Simulation summary

PBE0-D3(BJ) predicts that the gas-phase reaction Ge(allyl)Cl3 → GeCl3 + allyl has a closest Ge···C distance to the leaving ligand in the undissociated reactant of 1.944 Å, a max. Ge-C bond length, leaving ligand in reactant of 3.741 Å, a total Wiberg-Mayer bond order to the leaving ligand of 0.88, a reciprocal of the compliance constant of the bond that breaks of 242 N/m, a Bader charge of the leaving ligand in the reactant of -0.22 e and a non-ZPE-corrected dissociation energy to fragments in their unrelaxed geometries of 315 kJ mol⁻¹.